Calculated properties

| Crystal | System | Functional | Remark | Result |
|---|---|---|---|---|
| the aqueous equilibrium [Au(C2H8N2)(H2O)2]³⁺ + C2H8N2 ⇌ [Au(C2H8N2)2]³⁺ + 2 H2O | ligand, in any protonation state: ethylenediamine | ωB97M-V/C-PCM//B3LYP-D4 with no outer waters | the same calculation in ωB97M-V/SMD missed its lab check | log10 of the complex formation constant at 25 °C 45.1 |
| amorphous Ga-Zn-O with Ga:Zn = 2:1 | O atom (bonded to 2 Ga and 1 Zn; to 2 Ga without the defect; 3.27 Å from the defect) at interstitial H (charge +1; as a hydroxyl; nearest metals Ga at 2.3 Å, Ga at 2.4 Å, Ga at 2.6 Å, Ga at 3.3 Å and Ga at 3.3 Å) | LAK on r2SCAN geometries | such values missed their lab check; a learned potential made the glass | electric quadrupole coupling constant C_Q of the O-17 nucleus -5.97 MHz |
| gas-phase silylation Sc(acac)3 + SiH4 → Sc(SiH3)(acac)2 + Hacac | Hacac: acetylacetone (enol), acac: acetylacetonate | PBE0-D3(BJ)//ωB97X-D3(BJ) | not checked against measurements; the saddle lies below the separated products | activation enthalpy ΔH‡ at 298 K for the singlet pathway from isolated reactants 194.9 kJ/mol |
| hydroxylated (0001) surface of α-Al$_2$O$_3$ with a bridging OH density of 15.3 nm⁻² | O atom (in a molecule with no bond to the surface; bonded to H and O; accepting an H bond from O) of intact adsorbed H2O2, adsorbed at an areal density of 0.73/nm² | PBEsol ΔSCF on r2SCAN+rVV10 geometries | not checked against measurements; less sure, as electrons probably drifted into a level that the hole pulls down | O 1s core-electron binding energy shift (ΔCEBE) from the O with bonded neighbours H and O in H$_2$O$_2$ vapour -1.92 eV |
| CH$_3$NC(CH$_2$)N on Al-terminated NiAl(100) | - | r2SCAN+rVV10//rev-vdW-DF2 | the same calculation in rev-vdW-DF2 missed its lab check | formation energy taking CH$_4$(g), NH$_3$(g) and H$_2$(g) as reference states 1.25 eV |
| amorphous SiO$_2$ with an OH coverage of 4.1 nm⁻² | etch step (*O)3SiF + HF(g) + NH3(g) → (*O)2SiF2 + *OH + NH3(g) (HF breaking the Si-O back bond, with NH3 as the proton's relay), four-coordinate silicon site, initial bond distances 1.59 Å to fluorine and 1.60, 1.63 and 1.63 Å to oxygen, 1.45 nm² cell | ωB97M-V//r2SCAN+rVV10 | not checked against measurements; a proton is already shared or passed in the adsorbed state; one patch of a glass that a learned potential made; one site of one small amorphous model; the reference surface relaxed to a lower form; the surface is metastable, as it has a lower form | total binding energy of the two co-adsorbed molecules before reaction (negative if bound) -1.49 eV |
| the aqueous cleavage of the Si-Si bond of Si(OH)-Si at a corner of a ten-atom cage cut from silicon and capped with H, as on a (111) face (a cluster model of silicon) by HF2⁻ with NH4⁺ | 3 further explicit waters, etchant at 1 mol/L, its parts already together, associative path | ωB97M-V/C-PCM//B3LYP-D4 | this method missed its lab check | ΔG(separated reactants → reactant complex) at 25 °C 19.2 kJ/mol; relative Gibbs energy of TS1 (Si-F formation, 25 °C, separated reactants taken as zero) 57.4 kJ/mol; Gibbs free energy at 25 °C of adduct intermediate Int1 referenced to the infinitely separated reactants 46.5 kJ/mol; Gibbs energy of the 2nd intermediate with respect to the infinitely separated reactants at 25 °C (bond ruptured, new group attached to the centre) 61.3 kJ/mol; Gibbs free energy change at 25 °C from the separated reactants to the third transition state (2 H transfers) 77.6 kJ/mol; ΔG of the product complex vs. separated reactants (25 °C) -54.0 kJ/mol |
| GaN capped with Si$_3$N$_4$ on its polar surfaces | N atom (bonded to 4 Si at 1.75 to 1.93 Å; 2.1 Å from the defect's centre; 4.2 Å into the amorphous Si3N4 from the interface at the N face (000-1) of GaN) at an N vacancy (charge +1; 4.0 Å into the amorphous Si3N4 from the interface at the N face (000-1) of GaN) in a stack | PBEsol ΔSCF on HSE06 geometries | atoms' shifts narrowly missed their lab check; one small model of the interface; includes this model's interface dipole | N 1s core-level shift relative to the mean binding energy inside defect-free GaN 1.54 eV; N 1s initial-state shift with respect to the average binding energy in the interior of the GaN without the defect 0.88 eV; N 1s core-level shift due to final-state screening, measured from the interior average of the GaN with the defect absent 0.66 eV |